According to r2SCAN+rVV10, a surface Ga atom (bonded to H and 3 N; 0.1 Å above the adsorbate-free surface's top heavy atom) beside reacted SiH3(NiPr2) (split into C6H16NSi (on Ga and N) and H (on Ga)) on bare (10-10) face of GaN (coverage 1.01 per nm²) (remark: other products may be lower) has an interatomic distance between bonded Ga and H atoms of 1.56 Å, a distance from Ga to its nearest bonded N neighbour of 1.94 Å and a longest Ga–N bond length of 2.05 Å.